bare Ru(0001), tricarbonyl(trimethylenemethane)ruthenium adsorbed on a full inhibitor layer of butylsilane (bound by SiH3(nBu) → SiC4H10* + H2; 6.3 per nm²), less one molecule per cell,, 1.57 nm² cell, gas at 10 Pa by transition-state theory on rev-vdW-DF2//r²SCAN+rVV10 (remark: not checked against measurements; the reference layer relaxed to a lower form; with estimated vibrations) -> log10 of the equilibrium fractional coverage by the intact molecule at 250 °C, ignoring reactions -10.9
amorphous HfO2 with 6.7 F per nm², MoO2Cl2 adsorbed on a full inhibitor layer of butanethiol (bound by BuSH + F* → C4H9S* + HF; 4.2 per nm²), less one molecule per cell,, 1.19 nm² cell, gas at 10 Pa by transition-state theory on optB88-vdW//r²SCAN+rVV10 (remark: not checked against measurements; one patch of a glass that a learned potential made; the slab has a lower form; with estimated vibrations) -> log10 of the equilibrium fractional coverage by the intact molecule at 400 °C, ignoring reactions -6.3
TiN (100), bare, MoO2Cl2 adsorbed on a full inhibitor layer of butanethiol (bound by BuSH → C4H9S* + ½ H2; 5.6 per nm²), 1.78 nm² supercell, gas pressure 10 Pa by transition-state theory on rev-vdW-DF2//r²SCAN+rVV10 (remark: not checked against measurements; the reference layer relaxed to a lower form; with estimated vibrations) -> log10 of the equilibrium fractional coverage by the intact molecule at 400 °C, ignoring reactions -11.0
dimerized (100) face of Si0.5Ge0.5 (2×1 reconstruction, every dimer atom singly Cl-terminated), SiH3Cl adsorbed, 1.22 nm² supercell, gas pressure 10 Pa by transition-state theory on optB88-vdW//r²SCAN+rVV10 (remark: not checked against measurements; one random arrangement of the alloy) -> log10 of the equilibrium fractional coverage by the intact molecule at 250 °C, ignoring reactions -8.7
amorphous Al2O3 with 7.2 OH/nm², GaCl3 adsorbed on a full inhibitor layer of aniline (bound by aniline + OH* → C6H6N* + H2O; 4.5 per nm²), less one molecule per cell,, 1.11 nm² supercell, gas pressure 10 Pa by transition-state theory on HSE06-D3(BJ)//r²SCAN+rVV10 (remark: not checked against measurements; it binds more strongly between the inhibitors; one patch of a glass that a learned potential made; rates may be too high at low temperature; the slab has a lower form; with estimated vibrations) -> log10 of the equilibrium fractional coverage by the intact molecule at 250 °C, ignoring reactions -2.2
dried amorphous SiO2, with strained, exposed Si and 1.4 free OH per nm², bis(ethylcyclopentadienyl)ruthenium adsorbed on a full inhibitor layer of butanethiol (bound by BuSH → C4H9S* + H*; 0.7 per nm²), 1.45 nm² cell, gas at 10 Pa by transition-state theory on optB88-vdW//r²SCAN+rVV10 (remark: not checked against measurements; one patch of a glass that a learned potential made; the slab has a lower form; with estimated vibrations) -> log10 of the equilibrium fractional coverage by the intact molecule at 250 °C, ignoring reactions -4.2
clean (110) facet of W, dichlorobis(cyclopentadienyl)hafnium adsorbed on a full inhibitor layer of butanethiol (bound by BuSH → C4H9S* + ½ H2; 6.1 per nm²), less one molecule per cell,, 1.48 nm² supercell, gas pressure 10 Pa by transition-state theory on rev-vdW-DF2//r²SCAN+rVV10 (remark: not checked against measurements; the reference layer relaxed to a lower form; with estimated vibrations) -> log10 of the equilibrium fractional coverage by the intact molecule at 250 °C, ignoring reactions -9.3
hydroxylated rutile SnO2(110) with terminal and bridging OH at 4.7 and 4.7 per nm² respectively, bis(ethylcyclopentadienyl)ruthenium adsorbed, 1.29 nm² supercell, gas pressure 10 Pa by transition-state theory on r²SCAN+rVV10 (remark: not checked against measurements; an electron probably moves on adsorption; sensitive to the slab's thickness) -> log10 of the equilibrium fractional coverage by the intact molecule at 250 °C, ignoring reactions -5.6
clean (111) facet of Cu, tricarbonyl(1,3-cyclohexadiene)ruthenium adsorbed on a full inhibitor layer of acetic acid (bound by AcOH → C2H3O2* + ½ H2; 6.7 per nm²), less one molecule per cell,, 1.48 nm² supercell, gas pressure 10 Pa by transition-state theory on r²SCAN+rVV10 (remark: not checked against measurements; with estimated vibrations) -> log10 of the equilibrium fractional coverage by the intact molecule at 250 °C, ignoring reactions -8.4
clean (111) facet of Rh, tetrakis(dimethylamido)hafnium adsorbed on a full inhibitor layer of aniline (bound by aniline → C6H6N* + ½ H2; 3.0 per nm²), less one molecule per cell,, 0.99 nm² supercell, gas pressure 10 Pa by transition-state theory on optB88-vdW//r²SCAN+rVV10 (remark: not checked against measurements; its electronic state is in doubt; r2SCAN+rVV10's magnetism here may be an artefact; with estimated vibrations) -> log10 of the equilibrium fractional coverage by the intact molecule at 250 °C, ignoring reactions -4.8
amorphous Si3N4 with 4.3 NH2 and 4.3 NH per nm², carrying the product of N-H* + CoCp2 → N-Co(C5H5)* + CpH, H2 adsorbed, 1.16 nm² cell, gas at 10 Pa by transition-state theory on rev-vdW-DF2//r²SCAN+rVV10 (remark: not checked against measurements; a bond of the adsorbed molecule is much longer than in the gas; includes a rearrangement of the surface; one patch of a glass that a learned potential made; the precursor's own reaction is doubtful; the reference surface relaxed to a lower form; the slab has a lower form) -> log10 of the equilibrium fractional coverage by the intact molecule at 250 °C, ignoring reactions -8.8